Computed values

With r2SCAN+rVV10, we obtain for ZrCl4/β-Si3N4(0001) with 6.0 Cl nm⁻² and 6.0 NH nm⁻² (coverage 0.67 per nm², intact) (remark: not checked against measurements) an adsorption energy, defined as E(adsorbate/surface) − E(surface) − E(free adsorbate) of -0.34 eV. Calculations on the reaction O-La(C5H5)2* + O3 → O-La(C5H5)(C5H5O3)* (oxidant's insertion; following O-H* + LaCp3 → O-La(C5H5)2* + CpH; the grafted La is bonded to two O and two OH of the surface) on α-cristobalite SiO2(101) with 4.9 single silanols per nm² (1.63 nm² cell) with RPBE//r2SCAN+rVV10 (remark: not checked against measurements) yield a best-site reaction energy, separated reactants to product (best of the sites found) of -0.13 eV. With r2SCAN-D4/SMD//B3LYP-D4, we obtain for the aqueous cleavage of the Si-Ge bond of Si(OH)3-Ge(GeH3)3 (a cluster model of SiGe) by OH⁻ (3 further explicit waters, etchant at 1 mol/L, associative path) (remark: this method missed its lab check; the change with temperature is unreliable; ωB97M-V's barriers for Ge and SiGe are far above those from measured etch rates) a log10(k_Eyring/s⁻¹) per bond at 80 °C with 1 mol/L etchant of 4.6. Calculations on cubic TiN (space group Fm-3m) (in shear on (111) along [1-10], other stresses relaxed) with r2SCAN (remark: past the first instability in r2SCAN) yield a relative change in shear-plane spacing at 21% shear strain of 4.1 %, a relative change in shear-plane spacing at 24.5% shear strain of 5.4 % and a relative change in shear-plane spacing at 28% shear strain of 6.9 %.